First-principles data

G0W0@ωB97X-D3(BJ)//ωB97X-D3(BJ) predicts that gaseous MoBr(CO)4 (name: bromotetracarbonylmolybdenum) (remark: not checked against measurements) has a binding energy of occupied level 13 (counted from the highest, with levels of like energy grouped) of 15.8 eV, a binding energy of occupied level 14 (counted from the highest, with levels of like energy grouped) of 16.1 eV, a binding energy of occupied level 15 (counted from the highest, with levels of like energy grouped) of 16.5 eV, a binding energy of occupied level 16 (counted from the highest, with levels of like energy grouped) of 16.8 eV, a binding energy of occupied level 17 (counted from the highest, with levels of like energy grouped) of 19.2 eV and a binding energy of occupied level 18 (counted from the highest, with levels of like energy grouped) of 19.6 eV. G0W0@ωB97X-D3(BJ)//ωB97X-D3(BJ) predicts that gaseous AsCl2(hmds) (name: (bis(trimethylsilyl)amino)dichloroarsine) has a binding energy of occupied level 13 (counted from the highest, with levels of like energy grouped) of 14.6 eV, a binding energy of occupied level 14 (counted from the highest, with levels of like energy grouped) of 15.1 eV, a binding energy of occupied level 15 (counted from the highest, with levels of like energy grouped) of 15.5 eV, a binding energy of occupied level 16 (counted from the highest, with levels of like energy grouped) of 16.8 eV and a binding energy of occupied level 17 (counted from the highest, with levels of like energy grouped) of 19.0 eV. G0W0@ωB97X-D3(BJ)//ωB97X-D3(BJ) gives gaseous PF4 (name: phosphorus tetrafluoride) (remark: not checked against measurements) a binding energy of occupied level 13 (counted from the highest, with levels of like energy grouped) of 38.0 eV, a binding energy of occupied level 14 (counted from the highest, with levels of like energy grouped) of 39.0 eV and a binding energy of occupied level 15 (counted from the highest, with levels of like energy grouped) of 40.6 eV. G0W0@ωB97X-D3(BJ)//ωB97X-D3(BJ) gives gaseous RuHCl2 (name: dichlorohydridoruthenium) (remark: not checked against measurements) a binding energy of occupied level 13 (counted from the highest, with levels of like energy grouped) of 24.7 eV and a binding energy of occupied level 14 (counted from the highest, with levels of like energy grouped) of 25.2 eV. G0W0@ωB97X-D3(BJ)//ωB97X-D3(BJ) gives gaseous Sn(CF3) (name: (trifluoromethyl)tin) (remark: not checked against measurements) a binding energy of occupied level 13 (counted from the highest, with levels of like energy grouped) of 37.3 eV and a binding energy of occupied level 14 (counted from the highest, with levels of like energy grouped) of 39.7 eV. G0W0@ωB97X-D3(BJ)//ωB97X-D3(BJ) predicts that gaseous Fe(OAc)3 (name: tris(acetato)iron) (remark: not checked against measurements) has a binding energy of occupied level 13 (counted from the highest, with levels of like energy grouped) of 14.7 eV, a binding energy of occupied level 14 (counted from the highest, with levels of like energy grouped) of 15.3 eV, a binding energy of occupied level 15 (counted from the highest, with levels of like energy grouped) of 15.4 eV, a binding energy of occupied level 16 (counted from the highest, with levels of like energy grouped) of 16.0 eV, a binding energy of occupied level 17 (counted from the highest, with levels of like energy grouped) of 16.2 eV and a binding energy of occupied level 18 (counted from the highest, with levels of like energy grouped) of 16.5 eV. G0W0@ωB97X-D3(BJ)//ωB97X-D3(BJ) predicts that gaseous FeOCl2 (name: dichlorooxoiron) (remark: not checked against measurements) has a binding energy of occupied level 13 (counted from the highest, with levels of like energy grouped) of 13.8 eV, a binding energy of occupied level 14 (counted from the highest, with levels of like energy grouped) of 14.0 eV, a binding energy of occupied level 15 (counted from the highest, with levels of like energy grouped) of 14.4 eV, a binding energy of occupied level 16 (counted from the highest, with levels of like energy grouped) of 14.8 eV, a binding energy of occupied level 17 (counted from the highest, with levels of like energy grouped) of 16.1 eV and a binding energy of occupied level 18 (counted from the highest, with levels of like energy grouped) of 16.1 eV. G0W0@ωB97X-D3(BJ)//ωB97X-D3(BJ) predicts that gaseous GaMe(CF3) (name: methyl(trifluoromethyl)gallium) (remark: not checked against measurements) has a binding energy of occupied level 13 (counted from the highest, with levels of like energy grouped) of 19.4 eV, a binding energy of occupied level 14 (counted from the highest, with levels of like energy grouped) of 22.7 eV, a binding energy of occupied level 15 (counted from the highest, with levels of like energy grouped) of 22.7 eV, a binding energy of occupied level 16 (counted from the highest, with levels of like energy grouped) of 26.8 eV, a binding energy of occupied level 17 (counted from the highest, with levels of like energy grouped) of 37.4 eV and a binding energy of occupied level 18 (counted from the highest, with levels of like energy grouped) of 39.9 eV. G0W0@ωB97X-D3(BJ)//ωB97X-D3(BJ) gives gaseous CF3O (name: trifluoromethoxy radical) (remark: not checked against measurements) a binding energy of occupied level 13 (counted from the highest, with levels of like energy grouped) of 33.0 eV, a binding energy of occupied level 14 (counted from the highest, with levels of like energy grouped) of 34.8 eV and a binding energy of occupied level 15 (counted from the highest, with levels of like energy grouped) of 39.2 eV. G0W0@ωB97X-D3(BJ)//ωB97X-D3(BJ) gives gaseous Cu(NEt2) (name: (diethylamido)copper) (remark: not checked against measurements) a binding energy of occupied level 13 (counted from the highest, with levels of like energy grouped) of 15.5 eV, a binding energy of occupied level 14 (counted from the highest, with levels of like energy grouped) of 18.5 eV, a binding energy of occupied level 15 (counted from the highest, with levels of like energy grouped) of 19.6 eV, a binding energy of occupied level 16 (counted from the highest, with levels of like energy grouped) of 22.3 eV, a binding energy of occupied level 17 (counted from the highest, with levels of like energy grouped) of 23.9 eV and a binding energy of occupied level 18 (counted from the highest, with levels of like energy grouped) of 26.5 eV.